{"compound": "AgSbTeO6", "space_group": "P-31c, #163", "system": "face: (0 0 1)", "method": "r2SCAN", "proportion of the equilibrium crystal habit covered by {0001} faces [%]": 46}
{"compound": "Ti9C2O4", "space_group": "P-3c1, #165", "method": "r2SCAN", "proportion of the equilibrium crystal habit covered by {0001} faces [%]": 8}
{"compound": "niobium monosulfide", "space_group": "P-6m2, #187", "system": "face: (0 0 1)", "method": "r2SCAN", "remark": "with most of the surface rearranged", "proportion of the equilibrium crystal habit covered by {0001} faces [%]": 14}
{"compound": "Al2DySi2", "space_group": "P-3m1, #164", "system": "face: (0 0 1)", "method": "r2SCAN+rVV10", "proportion of the equilibrium crystal habit covered by {0001} faces [%]": 6}
{"compound": "Sr5Bi3", "space_group": "P63/mcm", "system": "face: (0 0 1)", "method": "r2SCAN+rVV10", "proportion of the equilibrium crystal habit covered by {0001} faces [%]": 4}
{"compound": "AgTm6Te2", "space_group": "P-62m, #189", "system": "face: (0 0 1)", "method": "r2SCAN", "proportion of the equilibrium crystal habit covered by {0001} faces [%]": 4}
{"compound": "zinc", "space_group": "P63/mmc, #194", "system": "face: (0 0 1)", "method": "r2SCAN+rVV10", "remark": "with most of the surface rearranged", "proportion of the equilibrium crystal habit covered by {0001} faces [%]": 36}
{"compound": "IrLi", "space_group": "P-6m2, #187", "system": "face: (0 0 1)", "method": "r2SCAN", "proportion of the equilibrium crystal habit covered by {0001} faces [%]": 14}
{"compound": "NaSbTeO6", "space_group": "P-31c, #163", "system": "face: (0 0 1)", "method": "r2SCAN", "proportion of the equilibrium crystal habit covered by {0001} faces [%]": 44}
{"compound": "Ag2Pt", "space_group": "P63/mmc, #194", "system": "face: (0 0 1)", "method": "r2SCAN", "proportion of the equilibrium crystal habit covered by {0001} faces [%]": 21}
{"compound": "Be2MgN2", "space_group": "P-3m1, #164", "system": "face: (0 0 1)", "method": "r2SCAN", "proportion of the equilibrium crystal habit covered by {0001} faces [%]": 12}